Task: estimate the r2SCAN meta-GGA result for an Ag-on-C substitution in tetragonal Ti2CN (I4_1/amd) (alloy with an ordered atomic arrangement).
Answer: net Bader charge of silver -0.69 e, magnetic moment on the Ag atom 0.0 Bohr magnetons, relaxation volume ΔV_rel 14.5 Å3, closest Ag-Ti contact 2.39 Å, closest Ag-C contact 3.02 Å and closest Ag-N contact 3.03 Å

Task: estimate the r2SCAN meta-GGA result for Ag diffusion via vacancies in trigonal diniobium nitride (Nb2N) (P-31m) (substituting for Nb, as a complex with a vacant Nb site).
Answer: QTAIM (Bader) net atomic charge of Ag at the saddle point -0.36 e, Ag magnetic moment at the saddle point 0.0 Bohr magnetons, saddle-point relaxation volume 0.7 Å3, shortest Ag–N separation in the transition-state geometry 2.33 Å and shortest Ag–Nb separation in the transition-state geometry 2.74 Å

Q: What does r2SCAN meta-GGA give for Ag migration by the interstitial mechanism in Ta (Im-3m)?
A: The net atomic charge of Ag from Bader analysis, lowest-energy state is -1.23 e, the magnetic moment of the silver atom in the minimum-energy configuration is 0.0 Bohr magnetons, the relaxation volume in the lowest-energy state is 25.9 Å3 and the shortest Ag–Ta interatomic distance in the most stable configuration is 2.38 Å.

Q: What does r2SCAN+rVV10 give for Ag single atom on free-standing 1L h-BN with a 5-7-7-5 Stone-Wales defect (where the adatom comes to rest after approaching the upper face) (remark: the atom heals the defect)?
A: The Ag Bader charge is 0.00 e, the Hirshfeld spin moment of Ag is 0.84 Bohr magnetons, the total spin magnetic moment is 1 Bohr magnetons, the shortest Ag–N distance d_min is 2.73 Å and the shortest Ag–B distance d_min is 3.08 Å.